Simulation summary

| Crystal | Symmetry | Functional | Result |
|---|---|---|---|
| ordered W₀.₅Mo₀.₅O₃ | P2₁/m, monoclinic | r²SCAN+U | bulk modulus 51 GPa |
| Y3PtC | Cmcm | PBEsol | net magnetic moment 0.00 μB/atom |
| arsenic selenide | C2/m, monoclinic | r²SCAN+D4 | energy of a vacancy of Se in a face 0.97 eV |
| CsNbTe3 | C2221 | r²SCAN+rVV10 | formation energy -0.80 eV/atom |
| Ba₂HfO₄ | I4/mmm, tetragonal | r2SCAN | electronic permittivity 4.07; lowest optical vibration at Γ 86 cm⁻¹; highest vibration at Γ, with the longitudinal shift 640 cm⁻¹ |
| LiBiTeO₆ | P4₂nm, tetragonal | r²SCAN+rVV10 | shear modulus 65 GPa; Young's modulus 167 GPa |
| CsScSe₂ | P6₃/mmc, hexagonal | r²SCAN+rVV10 | formation energy -1.87 eV/atom |
| Ti₄Al₂Bi | I4/mmm, tetragonal | r2SCAN | largest atomic moment 0.97 μB; magnetisation 0.00 T; size of the spin polarisation at Fermi level 0.00 %; lead of parallel spins over the best other order -53 meV per magnetic atom |